Calculated properties

MgHfN2 (space group R-3m), (10-10) surface, 5.5 Å film
functional: LDA
remark: doubtful: it includes the strain energy of another functional's geometry
surface energy: 3.72 J/m2